Pb2V2O5(SeO3)2 (space group P-1, no. 2) / vdW-DF2 / lattice constant a 7.041 Å / lattice constant b 7.383 Å / lattice constant c 10.185 Å / cell angle α 97.04 degrees / cell angle β 92.64 degrees / cell angle γ 94.88 degrees